Calculated properties

## C15 NbCo<sub>2</sub>, under biaxial strain of -2.25% in the (110) plane, other dimensions fixed
PBE results
mean nearest-neighbor separation: 2.458 Å
shortest Nb nearest-neighbour distance: 2.716 Å
first-shell Nb bond distance (max.): 2.879 Å

## CrMnO4 (P21/m), +1.6% uniaxial strain along [001], other dimensions held
PBEsol results
mean nearest-neighbor separation: 1.888 Å
shortest O nearest-neighbour distance: 1.878 Å
first-shell O bond distance (max.): 1.921 Å

## Bi<sub>3</sub>SbTe<sub>6</sub> (R3m, rhombohedral), under biaxial strain of -1.5% in the (0001) plane, other dimensions fixed
r2SCAN+D3(BJ) results
mean nearest-neighbor separation: 3.061 Å
shortest Te nearest-neighbour distance: 2.995 Å
first-shell Te bond distance (max.): 3.230 Å

## ordered TlTa<sub>0.5</sub>Nb<sub>0.5</sub>O<sub>3</sub> (P4/mmm, tetragonal), under uniaxial strain of +3% in the [110] direction, other dimensions fixed
PBEsol results
mean nearest-neighbor separation: 2.197 Å
shortest O nearest-neighbour distance: 2.016 Å
first-shell O bond distance (max.): 2.048 Å

## TiV2NbO8 (Immm), +2.25% shear strain between [100] and [001]
PBEsol results
mean nearest-neighbor separation: 1.944 Å
shortest Ti nearest-neighbour distance: 1.948 Å
first-shell Ti bond distance (max.): 1.968 Å

## AgBiI<sub>4</sub> (Imma, orthorhombic), applied [100]–[001] shear of +4.5%
r2SCAN results
mean nearest-neighbor separation: 3.057 Å
shortest I nearest-neighbour distance: 3.005 Å
first-shell I bond distance (max.): 3.312 Å

## SnPtS4 (P3m1), +1.6% biaxial strain in the (0001) plane, other dimensions held
PBE+D3(BJ) results
mean nearest-neighbor separation: 2.500 Å
shortest S nearest-neighbour distance: 2.416 Å
first-shell S bond distance (max.): 2.585 Å

## Cu3AsSe4 (I-42m), +3% uniaxial strain along [100], other dimensions held
r2SCAN results
mean nearest-neighbor separation: 2.416 Å
shortest As nearest-neighbour distance: 2.477 Å
first-shell As bond distance (max.): 2.477 Å